With GGA-PBEsol, we obtain for BaHfO2S (space group P4mm) a lattice parameter a of 4.014 Å and a lattice constant c of 5.964 Å.

With PBE+D3(BJ), we obtain for P on the Te site in ordered WSe1.5Te0.5 (space group P3m1) (1 out of 4) a lattice parameter a of 3.319 Å, a lattice constant c of 12.90 Å, an average nearest-neighbor distance at the 3-coordinate dopant site of 2.423 Å and a relative change in volume per atom of -1.846 %.

With GGA-PBEsol, we obtain for Hg substituting for In (next to 1 As and 3 P) in In3Ga2PAs4 (space group Cm) (1 in 9) a lattice parameter a of 7.196 Å, a cell parameter along the b axis of 4.156 Å, a lattice constant c of 17.14 Å, an average nearest-neighbor distance at the 4-coordinate dopant site of 2.552 Å and a relative change in volume per atom of -0.562 %.

Calculations on Si on the In site in ordered In0.5Al0.5N (space group P3m1) (at a (0001) biaxial strain of +1.5% (ordered structure's axes), site fraction 1/9) with GGA-PBE yield a lattice parameter a of 3.386 Å, a lattice constant c of 5.372 Å, an average nearest-neighbor distance at the 4-coordinate dopant site of 1.803 Å and a relative change in volume per atom of -1.497 %.